Simulation summary

hybrid DFT (HSE06) predicts that MgIr4 (space group I4/m, no. 87) has a calculated energy band gap of 0.00 eV.